Crystal, Symmetry, Theory, Net magnetic moment [μB/atom]
BiCuP2S6, R-3, r2SCAN+rVV10, 0.00
Fe2CrGe, Fm-3m, r2SCAN, 0.00
BiGa15N16, Im-3m, r2SCANh, 0.00
Zr2Al, I4/mcm, r2SCAN, 0.00
Y2Ni2Sn, Immm, r2SCAN+rVV10, 0.00
Cs2Zr3Te6, C2/m, r2SCAN, 0.00
Nb2AuAl3, P63/mmc, r2SCAN, 0.00
Sr2Pb, Pnma, r2SCAN, 0.00
ScB4, P4/mbm, r2SCAN, 0.00
Mg7CdGa16Te16Se16, C2, HSEsol, 0.00
Sc6Se2S3, C2/m, r2SCAN+rVV10, 0.00
HgBe26Se27, F-43m, r2SCAN, 0.00